With MACE-MPA-0 (machine-learned potential), we obtain for Pb₄CdSTe₄ (R3̄m) (+2% uniaxial strain along [1-100]) an energy difference ΔE with respect to the unstrained lattice of 1.508 meV per atom and a uniaxial tensile stress (negative in compression) of 0.724 GPa. Calculations on MoGeO2 (C2/m) (-2% biaxial strain in the (010) plane) with DFT (LDA) (remark: doubtful) yield an energy difference ΔE with respect to the unstrained lattice of 9.727 meV per atom. Calculations on YSc₃In₂N₆ (P3m1) (+3% biaxial strain in the (10-10) plane) with DFT-PBEsol yield an energy difference ΔE with respect to the unstrained lattice of 25.89 meV per atom and a half-trace of the in-plane stress tensor (compression negative) of 10.78 GPa. With DFT-PBEsol, we obtain for In2SnS (I-42d) (-0.75% biaxial strain in the (001) plane) an energy difference ΔE with respect to the unstrained lattice of 0.517 meV per atom and a half-trace of the in-plane stress tensor (compression negative) of -0.365 GPa. Calculations on Rb2MgCdF6 (Fm-3m) (+0.75% biaxial strain in the (001) plane) with vdW-DF-C09 yield an energy difference ΔE with respect to the unstrained lattice of 0.789 meV per atom and a half-trace of the in-plane stress tensor (compression negative) of 1.057 GPa. With Tersoff (force field), we obtain for β-cristobalite silicon dioxide (I4̄2d) (+1% uniaxial strain along [100]) an energy difference ΔE with respect to the unstrained lattice of 0.366 meV per atom and a uniaxial tensile stress (negative in compression) of 0.752 GPa. With r²SCAN+D3(BJ)-ATM+SOC, we obtain for BaGaAlSe₄ (P4/nbm) (-0.75% biaxial strain in the (001) plane) an energy difference ΔE with respect to the unstrained lattice of 0.651 meV per atom and a half-trace of the in-plane stress tensor (compression negative) of -0.488 GPa. With PET-MAD-S 1.6 (machine-learned potential), we obtain for PdTl2F6 (Fm-3m) (-2.25% uniaxial strain along [110], other dimensions held) an energy difference ΔE with respect to the unstrained lattice of 1.038 meV per atom and a uniaxial tensile stress (negative in compression) of -0.865 GPa. Calculations on In₄AlPAs₄ (R3m) (-3% uniaxial strain along [11-20]) with r²SCAN+rVV10 yield an energy difference ΔE with respect to the unstrained lattice of 6.782 meV per atom and a uniaxial tensile stress (negative in compression) of -2.768 GPa. With DFT-PBEsol, we obtain for Li3Sb (Fm-3m) (+2% biaxial strain in the (001) plane) an energy difference ΔE with respect to the unstrained lattice of 1.827 meV per atom and a half-trace of the in-plane stress tensor (compression negative) of 0.870 GPa. With DFT-r2SCAN, we obtain for rhombohedral perovskite potassium niobium oxide (-1% biaxial strain in the (0001) plane) an energy difference ΔE with respect to the unstrained lattice of 2.432 meV per atom and a half-trace of the in-plane stress tensor (compression negative) of -3.057 GPa. With DFT-PBEsol, we obtain for ScGaAlN₃ (Imm2) (+0.75% uniaxial strain along [010]) an energy difference ΔE with respect to the unstrained lattice of 0.410 meV per atom and a uniaxial tensile stress (negative in compression) of 1.900 GPa. Calculations on PdSeO₄ (palladium(II) selenate) (C2/c) (+3.6% uniaxial strain along [100], other dimensions held) with DFT-PBEsol yield an energy difference ΔE with respect to the unstrained lattice of 3.596 meV per atom and a uniaxial tensile stress (negative in compression) of 2.024 GPa. Calculations on ordered Mo₀.₇₅W₀.₂₅O₃ (Cm) (-2.4% biaxial strain in the (001) plane) with PET-MAD-S 1.6 (machine-learned potential) yield an energy difference ΔE with respect to the unstrained lattice of 9.743 meV per atom and a half-trace of the in-plane stress tensor (compression negative) of -4.928 GPa. With DFT-PBEsol, we obtain for Li₂GeSe₂Te (Imm2) (+3% biaxial strain in the (001) plane, other dimensions held) an energy difference ΔE with respect to the unstrained lattice of 9.037 meV per atom and a half-trace of the in-plane stress tensor (compression negative) of 1.798 GPa. With DFT-PBEsol, we obtain for BeGaAlTe4 (I-4) (-0.8% biaxial strain in the (001) plane) an energy difference ΔE with respect to the unstrained lattice of 0.906 meV per atom and a half-trace of the in-plane stress tensor (compression negative) of -0.564 GPa. Calculations on BaHgAsH (P4/nmm) (-0.5% biaxial strain in the (001) plane) with PET-MAD-S 1.6 (machine-learned potential) yield an energy difference ΔE with respect to the unstrained lattice of 0.134 meV per atom and a half-trace of the in-plane stress tensor (compression negative) of -0.186 GPa. With MACE-MPA-0 (machine-learned potential), we obtain for Hf₂NbRh₆Zn₃ (Immm) (-0.75% uniaxial strain along [010]) an energy difference ΔE with respect to the unstrained lattice of 0.092 meV per atom and a uniaxial tensile stress (negative in compression) of -0.265 GPa. With CHGNet 0.3.0 (machine-learned potential), we obtain for CeFeGe₃ (I4mm) (+1% uniaxial strain along [001]) an energy difference ΔE with respect to the unstrained lattice of 0.246 meV per atom and a uniaxial tensile stress (negative in compression) of 0.474 GPa. With DFT (LDA), we obtain for ordered Mg₀.₅Cd₀.₅O (R3̄m) (-1% biaxial strain in the (0001) plane) an energy difference ΔE with respect to the unstrained lattice of 2.094 meV per atom and a half-trace of the in-plane stress tensor (compression negative) of -3.123 GPa. Calculations on Sr₂HfO₄ (Pbam) (+3% biaxial strain in the (001) plane) with vdW-DF3-opt1 yield an energy difference ΔE with respect to the unstrained lattice of 19.27 meV per atom and a half-trace of the in-plane stress tensor (compression negative) of 6.856 GPa. With Stillinger-Weber (force field), we obtain for ordered ZnS₀.₆Te₀.₄ (C2) (+3% uniaxial strain along [010], other dimensions held) an energy difference ΔE with respect to the unstrained lattice of 7.770 meV per atom and a uniaxial tensile stress (negative in compression) of 3.488 GPa. Calculations on GaBP₂ (P4̄m2) (+1% uniaxial strain along [001]) with DFT-r2SCAN yield an energy difference ΔE with respect to the unstrained lattice of 0.988 meV per atom and a uniaxial tensile stress (negative in compression) of 2.070 GPa. Calculations on BaTaNbO₆ (Cm) (+1.5% uniaxial strain along [001]) with DFT-r2SCAN yield an energy difference ΔE with respect to the unstrained lattice of 1.318 meV per atom and a uniaxial tensile stress (negative in compression) of 1.747 GPa.